4H-SiC (P63mc, No. 186), boron substituting for carbon paired with a carbon vacancy defect (BC–VC), on the quasi-cubic site of C and the quasi-cubic site of C, net spin 0 μB at charge +1 and 1 μB at charge 0 | DFT-HSE06 (remark: such values missed their lab check) | energy released on relaxing charge state +1 from the equilibrium geometry of charge state 0 to its own: 0.66 eV | mean number of phonons emitted (Huang–Rhys factor) on relaxing in charge state +1 from the charge 0 geometry: 15 | effective phonon energy at charge +1, +1/0 configuration coordinate: 39 meV | energy released on relaxing charge state 0 from the equilibrium geometry of charge state +1 to its own: 0.58 eV | mean number of phonons emitted (Huang–Rhys factor) on relaxing in charge state 0 from the charge +1 geometry: 14 | effective phonon energy at charge 0, +1/0 configuration coordinate: 37 meV
reaction Ni(dmap)2* → Ni(CH3N(CH3)CH2C(CH3)O)(dmap)* + H* on Al/Ni-terminated NiAl(110) precovered with 1.8 CH3CH(CH2)CH3 per nm², 1.64 nm² cell, dmap: 1-dimethylamino-2-propoxide | rev-vdW-DF2 (remark: the barrier may be far too high, as the path may not begin at the reactant's lowest pose) | length of the breaking C-H bond in the transition state: 1.68 angstrom | absolute value of the transition-state imaginary frequency, frozen slab: 849 cm-1 | net Bader charge of the adsorbate at the transition state: -1.01 e | zero-point energy correction to the forward activation energy: -0.19 eV
the aqueous equilibrium [Hg(HSO4)(H2O)5]⁺ ⇌ [Hg(SO4)(H2O)5] + H⁺, ligand, in any protonation state: sulfate | r2SCAN-D4/SMD//B3LYP-D4 with 12 explicit outer waters (remark: the same calculation in ωB97M-V/SMD missed its lab check; the method's mean absolute error on like measurements is 2.6 log units) | ionisation constant pKa at 25 °C: -1.1
amorphous 4:1:1 indium-gallium-zinc oxide, In atom (neighbours O at 2.08, 2.10, 2.14, 2.17 and 2.21 Å; nearest metal Zn at 3.16 Å; 2.41 Å from the defect) at an O vacancy (charge +2; the missing O was bonded to 2 In and 1 Ga; nearest metals Ga at 2.2 Å, In at 2.3 Å, In at 2.4 Å, Zn at 3.0 Å and In at 3.0 Å) | LAK ΔSCF on r2SCAN geometries (remark: not checked against measurements; a learned potential made the glass; includes a lasting rearrangement of the glass; without the cell's charged background, about 0.2 eV higher per unit of positive charge) | In 3d XPS binding energy shift vs. the mean over In atoms in the defect-free film: 0.29 eV
WOF4 + H2O2 → WO(OOH)F3 + HF protolysis transition state in the gas phase, singlet path | ωB97X-D3(BJ) | breaking W–F bond length: 2.20 angstrom | MBO of the breaking W–F bond: 0.40 | breaking H–O bond length: 1.21 angstrom | MBO of the breaking H–O bond: 0.48 | forming W–O bond length: 2.10 angstrom | Mayer bond order between the bond-forming W and O atoms: 0.65
one C atom on defective freestanding ML 1H-WSe2 (single Se vacancy in the top plane) | RPBE-D3(0) on r2SCAN+rVV10 geometries (remark: r2SCAN+rVV10 missed the one such barrier measured; bonds of the sheet break open; partly strain, at r2SCAN+rVV10's lattice constant) | transition-state energy ETS for penetration (isolated-atom reference): -2.47 eV
amorphous 1:1:2 indium-gallium-zinc oxide, O atom (bonded to 1 In, 1 Ga and 1 Zn; 3.81 Å from the defect) at interstitial H (charge -1; as a hydroxyl; nearest metals Zn at 2.4 Å, Zn at 2.5 Å, Zn at 2.5 Å, Ga at 2.5 Å and Zn at 2.9 Å) | LAK on r2SCAN geometries (remark: such values missed their lab check; a learned potential made the glass; it may ionize in a larger cell; metals trap two of the electrons, and in HSE06 such forms are almost never as stable as charge +1) | C_Q(¹⁷O): 3.87 MHz
diamond cubic Si (Fd-3m, No. 227), substitutional bismuth dopant paired with a substitutional sulfur dopant (BiSi–SSi), charge 0, spin 1/2, about Cs symmetry, nucleus: Bi with 3 Si at 2.62 Å, part of the defect, 3.82 Å from the atom with the most spin | DFT-HSE06 (remark: probably depends on the cell's size; rough, as it's sensitive to the k-mesh; the isotropic part lacks core polarization) | ²⁰⁹Bi hyperfine coupling, principal component smallest in absolute value: 478 MHz | ²⁰⁹Bi Ayy (principal hyperfine value intermediate in magnitude): 479 MHz | ²⁰⁹Bi hyperfine coupling, principal component largest in absolute value: 482 MHz
Ti5Si3 (P63/mcm, No. 193), vacancies created by randomly removing Ti atoms, 6.2 per 100 lattice sites, or 10% of the Ti sites, begun with parallel moments | r2SCAN on PBEsol geometries (remark: this functional tends to overestimate metals' moments; relaxed without spin) | Fermi-level DOS per atom: 0.54 states/(eV atom)
YAG (Y3Al5O12) (Ia-3d), Cu on Al's site, on the 16a site with 6 O neighbours at a mean 1.92 Å | DFT-HSE06 (remark: a charge may not be stable; the carriers may be the host's own; this method missed its lab check) | upper limit of the stable charge-state range: 2 e
F-terminated α-Al2O3(0001) (15.3 F/nm²), reaction Al(CF3COO)2* + F* + CF3COOH(g) → Al(CF3COO)3* + HF(g) at a top Al atom (originally bonded to 3 O and 3 F), 1.37 nm² cell | HSE06-D3(BJ)//r2SCAN+rVV10 (remark: not checked against measurements; a state may be metastable) | reaction energy of ligand uptake: -0.27 eV
wurtzite GaN (P63mc), In on Ga's site next to Zn on Ga's site, net spin 1 μB at charge 0 and 0 μB at charge -1 | r2SCAN + one-dimensional multiphonon theory with HSE06 coupling (remark: from an extrapolated curve; such values missed their lab check badly, and real capture can be far faster) | hole capture cross section by direct multiphonon emission at 300 K for the defect in charge state -1: 9.7e-15 cm²
gaseous Pt(CO)2(thf), name: dicarbonyl(tetrahydrofuran)platinum | binary-encounter-Bethe (BEB) theory on Hartree-Fock orbitals with an ωB97M-V threshold (remark: not checked against measurements) | σ_max (total electron-impact ionization): 22.3 Å² | electron energy at which the ionization cross section peaks: 84 eV
MFM capacitor at 0 V (ferroelectric: tetragonal P4mm PbZr0.5Ti0.5O3 (001), both electrodes: Cu (001)), 16 cation planes thick, ending in (Zr,Ti)O2 below and PbO above, ordered alloy, fcc Cu strained to fit the film, single domain, polarized toward the top interface | RPBE on r2SCAN+rVV10 geometries (remark: the same calculation in HSE06 missed its lab check) | φBn at the interface where P points from the electrode into the film: 1.24 eV | electron Schottky barrier height with polarization pointing toward the interface: 0.78 eV | p-type SBH (polarization away from the interface): 1.26 eV | hole barrier Φh at the interface with positive bound polarization charge: 1.71 eV
the reaction TaBr5* → TaBr4* + Br* on Al-terminated Al3Ta(110) precovered with 17.2 H per nm², 1.4 nm² cell | harmonic transition-state theory on optB88-vdW//rev-vdW-DF2 (remark: the same calculation in rev-vdW-DF2 missed its lab check on clean surfaces' barriers; the surface itself rearranges; the layer rearranges into a higher form than its reference, and a lower one may exist; it may split as it lands; the saddle has no imaginary mode on a rigid slab; the search may have missed a lower arrangement of the layer; may include a further rebuilding of the surface; the saddle is mainly another motion than the bond's breaking; may be too fast, as any rise to the separated fragments isn't counted) | log10 of the rate constant of the forward reaction in s⁻¹ at 200 °C: 9.0 | log10 of the rate constant of the forward reaction in s⁻¹ at 300 °C: 9.6 | log10 of the rate constant of the forward reaction in s⁻¹ at 400 °C: 10.0
amorphous gallium-zinc oxide (2:1 Ga:Zn), O atom (bonded to 3 Ga; 3.48 Å from the defect) at an O vacancy (charge 0; the missing O was bonded to 3 Ga; nearest metals Ga at 1.4 Å, Ga at 1.9 Å, Ga at 2.7 Å, Zn at 3.2 Å and Ga at 3.5 Å) | DFT-r2SCAN (remark: not checked against measurements; a learned potential made the glass; with the core hole its sign may differ) | O 1s XPS binding energy shift (initial-state approximation) referenced to the mean of all O sites in the defect-free film: -0.28 eV | initial-state contribution to the O 1s binding energy shift, referenced to the same atom with no defect present: -0.66 eV